First-principles data

[r2SCAN+rVV10] Cr3Mn3Zn2C2 [P-4m2], -0.75% biaxial strain in the (110) plane: density of states within about 0.2 eV of the Fermi level = 0.494 states/eV per atom, spin polarisation near the Fermi level = 14.20 %, largest spin moment on one atom = 2.680 μB
[rSCAN] Cu₃Al [Pmmn]: density of states within about 0.2 eV of the Fermi level = 0.308 states/eV per atom